DFT results

crystal, space group, case, method, remark, result
rock salt lutetium monosulfide, No. 225, (100) facet, r²SCAN, -, E_vac − EF 2.35 eV
LiNiGa2, No. 225, -, r2SCAN+rVV10, -, volume per atom 12.3 Å³/atom
ilmenite-type zinc metatitanate, No. 148, (0001) facet, band alignment in G0W0 (on r2SCAN's bands), -, electron affinity χ of the lowest-energy surface from G_0W_0 2.51 eV
HoCuPb, P63mc, (10-12) surface, r²SCAN, "on the Cu side of (10−12), nearest to Cu", final-state energy for CH4 dissociation onto adjacent sites (r2SCAN) -1.08 eV
CaRhGe, No. 129, -, r²SCAN, -, mass per unit volume 5.91 g/cm³; energy relative to competing phases 13 meV/atom; crystal binding energy relative to isolated atoms 4.62 eV atom⁻¹; density of states at the Fermi level 0.48 per eV per atom
vacancy-ordered double perovskite cesium hafnium chloride, -, S substituting for Cl, "r2SCAN+rVV10, against HSE06's band edges", -, defect donor level below the conduction band edge 3.82 eV; dopant acceptor level above the valence band maximum 2.65 eV; ionisation energy of the defect's deepest level with respect to the closer band edge 2.65 eV
Cs3AcAsO3(AsO4), No. 156, -, HSE06, -, calculated band gap Eg 4.86 eV
PtBe5, No. 216, -, HSE06, -, calculated band gap Eg 0.34 eV